First-principles data

crystal	symmetry	method	result	experiment
Ba3CaTa2O9	P-3m1	r2SCAN+SOC	mean atomic volume 14.7 Å3/atom	-
KH2N	Cm, No. 8	PET-OMat-S (machine-learned potential)	highest Γ-point phonon frequency of the simulation cell 3361 cm-1	-
V2CGe	R3m	PBEsol	incompressibility 203 GPa	V2CGe (MAX phase, P63/mmc): bulk modulus 165 GPa
MgTiAuAg	F-43m	PBEsol	elastic Debye temperature θ_D 279.6 K	-
TaP	I41md, No. 109	MACE-MPA-0 (machine-learned potential)	mean atomic volume 15.5 Å3/atom	-
LaSc2Cu	P4mm	WC	DOS near E_F (about ±0.2 eV) 1.659 states/eV per atom; average v_F 2.050 10⁵ m/s	-
CuNiSb	F-43m, No. 216	PBEsol	electrical resistivity at 300 K 7.2 μΩ-cm	-
MgZrSe2	P63/mmc, No. 194	GW (G0W0@r2SCAN)	theoretical bandgap 0.75 eV	-